Calculated properties

r2SCAN gives YCo3Ti2N4 (space group P1) an atomic volume of 11.1 A^3/atom.

r2SCAN gives Ba5NiO2 (space group P-1) (remark: the magnetic order is undecided) a magnetic moment of 0.01 μB/atom.

r2SCAN predicts that V3Pd5Cu (space group Imm2) has a ρ of 9.78 g/cm3, an E_hull (compound itself excluded from the hull) of -2 meV/atom, a cohesive energy of 4.54 eV atom⁻¹ and a D(EF) of 0.69 per eV per atom.

r2SCAN predicts that Nd2EuVSe6 (space group P21212) has a ρ of 6.44 g/cm3, an E_hull (compound itself excluded from the hull) of 38 meV/atom and a D(EF) of 0.56 per eV per atom.

r2SCAN predicts that the (0001) surface of Sc2Fe9Ga4Si2 (space group R-3m) has a WF of 4.93 eV.

PET-MAD, harmonic, on a structure that the potential relaxed and DFT didn't predicts that W2CuSn (space group P3) has a minimum optical mode frequency at Γ from a machine-learning force field (MLFF, imaginary modes negative) of 4 1/cm, a highest zone-centre mode wavenumber from an ML force field neglecting LO/TO splitting of 259 1/cm, a lowest vibrational wavenumber among modes that double the unit cell (machine-learned force field, negative when imaginary) of 2 1/cm, a most negative phonon frequency (MLIP, 0 if no imaginary modes) of 0 1/cm, a highest phonon frequency from a machine-learned interatomic potential of 259 1/cm and a first moment of the normalised phonon DOS from a machine-learned potential of 142 1/cm.

r2SCAN gives BaIr2Al2 (space group I4/mmm) a shear modulus μ of 37 GPa and a modulus of elasticity of 99 GPa.

r2SCAN predicts that FePdGe2 (space group P21/m) has a magnetic moment of 0.00 μB/atom.